With r2SCAN+rVV10, we obtain for titanium (10-10) on a copper gallium oxide (01-12) substrate (remark: this method failed a lab check: work of separation) a work of interfacial separation of 3.67 J/m2.
Calculations on Pm-3m YZn(100) on Fm-3m Ca(100) with r2SCAN+rVV10 yield a work of interfacial separation of 1.91 J/m2, a shortest nearest-neighbour distance across the interface of 2.98 Å and a work function of YZn minus that of Ca of 1.46 eV.